DFT results

Task: estimate the binary-encounter-Bethe (BEB) theory on Hartree-Fock orbitals with an ωB97M-V threshold result for gaseous c-C4H6F2 (name: 1,1-difluorocyclobutane) (remark: not checked against measurements).
Answer: total electron-impact ionization cross section at 100 eV 10.3 Å², total electron-impact ionization cross section at 200 eV 8.83 Å², total electron-impact ionization cross section at 500 eV 5.49 Å² and total electron-impact ionization cross section at 1000 eV 3.41 Å²

Task: estimate the binary-encounter-Bethe (BEB) theory on Hartree-Fock orbitals with an ωB97M-V threshold result for gaseous Zr(OH)4 (name: tetrahydroxozirconium) (remark: not checked against measurements; Hartree-Fock's electronic state may differ from DFT's).
Answer: total electron-impact ionization cross section at 100 eV 11.4 Å², total electron-impact ionization cross section at 200 eV 9.79 Å², total electron-impact ionization cross section at 500 eV 6.11 Å² and total electron-impact ionization cross section at 1000 eV 3.79 Å²

Q: What does binary-encounter-Bethe (BEB) theory on Hartree-Fock orbitals with an ωB97M-V threshold give for gaseous C3F6 (name: hexafluoropropene) (remark: not checked against measurements)?
A: The total electron-impact ionization cross section at 100 eV is 9.44 Å², the total electron-impact ionization cross section at 200 eV is 8.94 Å², the total electron-impact ionization cross section at 500 eV is 6.05 Å² and the total electron-impact ionization cross section at 1000 eV is 3.89 Å².

Q: What does binary-encounter-Bethe (BEB) theory on Hartree-Fock orbitals with an ωB97M-V threshold give for gaseous HfF4(PH3) (name: tetrafluoro(phosphine)hafnium) (remark: not checked against measurements; Hartree-Fock's electronic state may differ from DFT's)?
A: The total electron-impact ionization cross section at 100 eV is 10.7 Å², the total electron-impact ionization cross section at 200 eV is 9.46 Å², the total electron-impact ionization cross section at 500 eV is 6.08 Å² and the total electron-impact ionization cross section at 1000 eV is 3.83 Å².

Q: What does binary-encounter-Bethe (BEB) theory on Hartree-Fock orbitals with an ωB97M-V threshold give for gaseous TiCl3(O2CH) (name: trichloro(formato)titanium) (remark: not checked against measurements; Hartree-Fock's electronic state may differ from DFT's)?
A: The total electron-impact ionization cross section at 100 eV is 15.3 Å², the total electron-impact ionization cross section at 200 eV is 12.5 Å², the total electron-impact ionization cross section at 500 eV is 7.53 Å² and the total electron-impact ionization cross section at 1000 eV is 4.61 Å².

Q: What does binary-encounter-Bethe (BEB) theory on Hartree-Fock orbitals with an ωB97M-V threshold give for gaseous MgCl(OH) (name: chloro(hydroxo)magnesium) (remark: not checked against measurements)?
A: The total electron-impact ionization cross section at 100 eV is 7.44 Å², the total electron-impact ionization cross section at 200 eV is 5.81 Å², the total electron-impact ionization cross section at 500 eV is 3.37 Å² and the total electron-impact ionization cross section at 1000 eV is 2.03 Å².

Q: What does binary-encounter-Bethe (BEB) theory on Hartree-Fock orbitals with an ωB97M-V threshold give for gaseous RuO2Br (name: bromodioxoruthenium) (remark: not checked against measurements; Hartree-Fock's electronic state may differ from DFT's)?
A: The total electron-impact ionization cross section at 100 eV is 9.93 Å², the total electron-impact ionization cross section at 200 eV is 8.26 Å², the total electron-impact ionization cross section at 500 eV is 5.06 Å² and the total electron-impact ionization cross section at 1000 eV is 3.12 Å².

Task: estimate the binary-encounter-Bethe (BEB) theory on Hartree-Fock orbitals with an ωB97M-V threshold result for gaseous OsO2Cl2 (name: dichlorodioxoosmium) (remark: not checked against measurements; Hartree-Fock's electronic state may differ from DFT's).
Answer: total electron-impact ionization cross section at 100 eV 11.9 Å², total electron-impact ionization cross section at 200 eV 9.89 Å², total electron-impact ionization cross section at 500 eV 6.02 Å² and total electron-impact ionization cross section at 1000 eV 3.70 Å²

Q: What does binary-encounter-Bethe (BEB) theory on Hartree-Fock orbitals with an ωB97M-V threshold give for gaseous GaBr3(C2H4) (name: tribromo(ethylene)gallium) (remark: not checked against measurements)?
A: The total electron-impact ionization cross section at 100 eV is 18.0 Å², the total electron-impact ionization cross section at 200 eV is 13.9 Å², the total electron-impact ionization cross section at 500 eV is 8.11 Å² and the total electron-impact ionization cross section at 1000 eV is 4.94 Å².

Task: estimate the binary-encounter-Bethe (BEB) theory on Hartree-Fock orbitals with an ωB97M-V threshold result for gaseous MnOBr2 (name: dibromooxomanganese) (remark: not checked against measurements; its ionization threshold is unsure; Hartree-Fock's electronic state may differ from DFT's).
Answer: total electron-impact ionization cross section at 100 eV 10.9 Å², total electron-impact ionization cross section at 200 eV 8.68 Å², total electron-impact ionization cross section at 500 eV 5.18 Å² and total electron-impact ionization cross section at 1000 eV 3.18 Å²

Q: What does binary-encounter-Bethe (BEB) theory on Hartree-Fock orbitals with an ωB97M-V threshold give for gaseous ZrF4(NHMe2) (name: (dimethylamine)tetrafluorozirconium) (remark: not checked against measurements; Hartree-Fock's electronic state may differ from DFT's)?
A: The total electron-impact ionization cross section at 100 eV is 14.0 Å², the total electron-impact ionization cross section at 200 eV is 12.4 Å², the total electron-impact ionization cross section at 500 eV is 7.92 Å² and the total electron-impact ionization cross section at 1000 eV is 4.98 Å².

Task: estimate the binary-encounter-Bethe (BEB) theory on Hartree-Fock orbitals with an ωB97M-V threshold result for gaseous HfCl4(CO) (name: carbonyltetrachlorohafnium) (remark: not checked against measurements; Hartree-Fock's electronic state may differ from DFT's).
Answer: total electron-impact ionization cross section at 100 eV 17.2 Å², total electron-impact ionization cross section at 200 eV 13.7 Å², total electron-impact ionization cross section at 500 eV 8.03 Å² and total electron-impact ionization cross section at 1000 eV 4.87 Å²

Q: What does binary-encounter-Bethe (BEB) theory on Hartree-Fock orbitals with an ωB97M-V threshold give for gaseous CrOCl2 (name: dichlorooxochromium) (remark: not checked against measurements; its ionization threshold is unsure; Hartree-Fock's electronic state may differ from DFT's)?
A: The total electron-impact ionization cross section at 100 eV is 9.82 Å², the total electron-impact ionization cross section at 200 eV is 8.03 Å², the total electron-impact ionization cross section at 500 eV is 4.87 Å² and the total electron-impact ionization cross section at 1000 eV is 3.00 Å².

Q: What does binary-encounter-Bethe (BEB) theory on Hartree-Fock orbitals with an ωB97M-V threshold give for gaseous RhO3 (name: rhodium trioxide) (remark: not checked against measurements; its ionization threshold is unsure; Hartree-Fock's electronic state may differ from DFT's; spin-contaminated)?
A: The total electron-impact ionization cross section at 100 eV is 7.49 Å², the total electron-impact ionization cross section at 200 eV is 6.72 Å², the total electron-impact ionization cross section at 500 eV is 4.36 Å² and the total electron-impact ionization cross section at 1000 eV is 2.76 Å².

Q: What does binary-encounter-Bethe (BEB) theory on Hartree-Fock orbitals with an ωB97M-V threshold give for gaseous FeOBr2 (name: dibromooxoiron) (remark: not checked against measurements; its ionization threshold is unsure; Hartree-Fock's electronic state may differ from DFT's)?
A: The total electron-impact ionization cross section at 100 eV is 10.8 Å², the total electron-impact ionization cross section at 200 eV is 8.64 Å², the total electron-impact ionization cross section at 500 eV is 5.18 Å² and the total electron-impact ionization cross section at 1000 eV is 3.18 Å².

Task: estimate the binary-encounter-Bethe (BEB) theory on Hartree-Fock orbitals with an ωB97M-V threshold result for gaseous SiEtCl3 (name: trichloro(ethyl)silane) (remark: not checked against measurements).
Answer: total electron-impact ionization cross section at 100 eV 16.1 Å², total electron-impact ionization cross section at 200 eV 12.6 Å², total electron-impact ionization cross section at 500 eV 7.25 Å² and total electron-impact ionization cross section at 1000 eV 4.36 Å²

Q: What does binary-encounter-Bethe (BEB) theory on Hartree-Fock orbitals with an ωB97M-V threshold give for gaseous SnBr4 (name: tin tetrabromide) (remark: not checked against measurements)?
A: The total electron-impact ionization cross section at 100 eV is 17.2 Å², the total electron-impact ionization cross section at 200 eV is 12.8 Å², the total electron-impact ionization cross section at 500 eV is 7.12 Å² and the total electron-impact ionization cross section at 1000 eV is 4.22 Å².

Q: What does binary-encounter-Bethe (BEB) theory on Hartree-Fock orbitals with an ωB97M-V threshold give for gaseous IrF2 (name: iridium difluoride) (remark: not checked against measurements; Hartree-Fock's electronic state may differ from DFT's)?
A: The total electron-impact ionization cross section at 100 eV is 6.85 Å², the total electron-impact ionization cross section at 200 eV is 6.09 Å², the total electron-impact ionization cross section at 500 eV is 3.94 Å² and the total electron-impact ionization cross section at 1000 eV is 2.49 Å².

Task: estimate the binary-encounter-Bethe (BEB) theory on Hartree-Fock orbitals with an ωB97M-V threshold result for gaseous OsO2Cl (name: chlorodioxoosmium) (remark: not checked against measurements; Hartree-Fock's electronic state may differ from DFT's).
Answer: total electron-impact ionization cross section at 100 eV 9.25 Å², total electron-impact ionization cross section at 200 eV 7.81 Å², total electron-impact ionization cross section at 500 eV 4.83 Å² and total electron-impact ionization cross section at 1000 eV 2.99 Å²

Q: What does binary-encounter-Bethe (BEB) theory on Hartree-Fock orbitals with an ωB97M-V threshold give for gaseous GeOF (name: fluorooxogermanium) (remark: not checked against measurements; its ionization threshold is unsure)?
A: The total electron-impact ionization cross section at 100 eV is 4.85 Å², the total electron-impact ionization cross section at 200 eV is 4.16 Å², the total electron-impact ionization cross section at 500 eV is 2.61 Å² and the total electron-impact ionization cross section at 1000 eV is 1.62 Å².

Task: estimate the binary-encounter-Bethe (BEB) theory on Hartree-Fock orbitals with an ωB97M-V threshold result for gaseous SiF3(NHMe) (name: trifluoro(methylamino)silane) (remark: not checked against measurements).
Answer: total electron-impact ionization cross section at 100 eV 9.40 Å², total electron-impact ionization cross section at 200 eV 8.26 Å², total electron-impact ionization cross section at 500 eV 5.27 Å² and total electron-impact ionization cross section at 1000 eV 3.31 Å²

Task: estimate the binary-encounter-Bethe (BEB) theory on Hartree-Fock orbitals with an ωB97M-V threshold result for gaseous TaF4(NHtBu) (name: (tert-butylamido)tetrafluorotantalum) (remark: not checked against measurements; Hartree-Fock's electronic state may differ from DFT's).
Answer: total electron-impact ionization cross section at 100 eV 18.3 Å², total electron-impact ionization cross section at 200 eV 15.8 Å², total electron-impact ionization cross section at 500 eV 9.93 Å² and total electron-impact ionization cross section at 1000 eV 6.20 Å²

Task: estimate the binary-encounter-Bethe (BEB) theory on Hartree-Fock orbitals with an ωB97M-V threshold result for gaseous WO2(NH2)2 (name: diamidodioxotungsten) (remark: not checked against measurements; Hartree-Fock's electronic state may differ from DFT's).
Answer: total electron-impact ionization cross section at 100 eV 11.2 Å², total electron-impact ionization cross section at 200 eV 9.46 Å², total electron-impact ionization cross section at 500 eV 5.85 Å² and total electron-impact ionization cross section at 1000 eV 3.62 Å²

Task: estimate the binary-encounter-Bethe (BEB) theory on Hartree-Fock orbitals with an ωB97M-V threshold result for gaseous TiF4(AsH3) (name: (arsine)tetrafluorotitanium) (remark: not checked against measurements; Hartree-Fock's electronic state may differ from DFT's).
Answer: total electron-impact ionization cross section at 100 eV 10.5 Å², total electron-impact ionization cross section at 200 eV 9.21 Å², total electron-impact ionization cross section at 500 eV 5.91 Å² and total electron-impact ionization cross section at 1000 eV 3.73 Å²